Simulation summary

SiO2: α-quartz with 1 Al and 1 H added, and 2 O and 1 Si removed, in charge state +2, structure 1b3ebe by PBEsol -> total energy change from the initial state -1.97 eV
orthorhombic AsRhZr (Pnma), (210) slab by PET-MAD (on structures that it relaxed, not DFT) -> dissociative adsorption barrier of gas-phase N2 (MLIP, on MLIP-relaxed structures) 2.09 eV, MLIP activation barrier E_a for dissociation of adsorbed N2 at MLIP-optimized geometries 2.67 eV
tetragonal Ru2Si2Th (I4/mmm) by r²SCAN+rVV10 -> mean atomic volume 17.1 Å³/atom
tetragonal AsO5Ta (P4/n) by PBEsol -> net spin moment 0.00 Bohr magnetons per atom
orthorhombic CsNaP4Pd4 (Amm2) by r²SCAN -> mean atomic volume 22.4 Å³/atom
GeNF (R-3m) by r²SCAN+D4 -> crystallographic density D_x 4.51 g cm⁻³, energy above the convex hull of competing phases 104 meV/atom
cubic Laves phase Ir2Sr by r²SCAN -> mean atomic volume 19.0 Å³/atom
tetragonal KPb2Cl5 (potassium lead chloride) (I4/mcm) by r²SCAN+rVV10 -> formation energy -1.68 eV atom⁻¹
cubic AlPt2 (Fm-3m), (210) slab by PBE -> surface energy σ 1.59 J/m^2
RbCu2Si (P63/mmc) by r²SCAN -> net spin moment 0.00 Bohr magnetons per atom
SnS co-doped with 10^19.46 cm⁻³ Na and 10^19.4 cm⁻³ Pb and grown at 350 °C with an anion share of 1 by r²SCAN (remark: an upper limit) -> log10 of the compensating charge concentration in cm⁻³ 12
monoclinic Al2S3 (aluminum sulfide) (Cc) by HSE06+D3 -> formation energy -1.20 eV atom⁻¹ [measured: Al2S3 (P61): formation enthalpy = -172.9 kcal/mol, or -1.5 eV/atom (298 K, combustion microbomb calorimetry)]
Cs3W2Mo4As6 (I4/mmm), (001) surface by r²SCAN -> surface energy σ 0.29 J/m^2
monoclinic B2O9S2 (C2) by r²SCAN+D4 -> mean atomic volume 10.6 Å³/atom
cubic O6UW (Fm-3m) by r²SCAN -> mean atomic volume 15.7 Å³/atom
La2S3 (Pnma), interstitial H by r²SCAN+rVV10, against HSE06's band edges -> depth of the defect's deepest level from the nearer band edge 0.36 eV, donor energy level below the bottom of the conduction band 0.36 eV, H_i acceptor level above the VBM 1.37 eV
trigonal Cu2LiP2Sm (P-3m1), (0001) slab by r²SCAN -> surface energy σ 0.63 J/m^2
tetragonal F4PdTl2 (P4/mmm) by r²SCAN -> net spin moment 0.00 Bohr magnetons per atom
Al5As4P (Cmc21) by r²SCAN -> formation energy -0.64 eV atom⁻¹
cubic RuTh (Pm-3m) by PBE -> net spin moment 0.00 Bohr magnetons per atom
layered antiperovskite Br3Li7O2 by r²SCAN -> r2SCAN-calculated ε_inf 3.27
orthorhombic B2SiTa2 (Cmmm), (010) slab by r²SCAN+rVV10 -> work function φ 4.70 eV
half-Heusler LuPtBi (F-43m), (100) surface by r²SCAN+rVV10 -> surface energy σ 1.40 J/m^2
orthorhombic Ba3CIr (Pmmm) by r²SCAN+rVV10 -> mean atomic volume 38.3 Å³/atom
YRe2BC (Cmcm) by r²SCAN -> energy above the convex hull of competing phases -23 meV/atom, density of states at the Fermi level 0.37 per eV per atom
NV⁻ + 3 Si(side) in a diamond host with lattice strain (+1%, +1%, 0%) and isotopic fractions ¹³C = 0.5% and ²⁹Si = 10% by PBE (216 sites) and PyCCE -> contact hyperfine parameter a for ¹³C on site C1 135 MHz, number of nuclear memory qubits per defect 0.428, T_2* 3.78 µs, transverse relaxation time T_2 1.96 ms
hexagonal GaLaPt (P-62m) by BEEF-vdW -> formation energy -1.02 eV atom⁻¹
trigonal LaLi3P2 (P-3m1) by r²SCAN -> crystallographic density D_x 3.43 g cm⁻³, energy above the convex hull of competing phases -17 meV/atom, cohesive energy of the solid 3.73 eV atom⁻¹
WSe2: monolayer WSe2 with 1 Au, 1 F and 2 W added, and 3 Se removed, structure b8e10c by PBEsol -> total energy change from the initial state -4.83 eV
cubic PdRuY2 (Fm-3m), (331) slab by r²SCAN+rVV10 -> surface energy σ 1.71 J/m^2
tetragonal ITe3 (P4/nmm) by rev-vdW-DF2 -> mean atomic volume 35.4 Å³/atom
ZnZrSb2O8 (P2) by r²SCAN -> formation energy -2.10 eV atom⁻¹